First-principles data

According to Boltzmann equation in r2SCAN+rVV10, Br1 Hg2 N1 (P6<sub>3</sub>/mmc, hexagonal) has a mean lattice thermal conductivity at 300 K by the Boltzmann equation in r2SCAN of 2.11 W/(m K).
According to Boltzmann equation in r2SCAN, Cu1 La2 O6 Pa1 (P6<sub>3</sub>/mmc, hexagonal) (temperature: 300) has a mean lattice thermal conductivity at 300 K by the Boltzmann equation in r2SCAN of 7.78 W/(m K).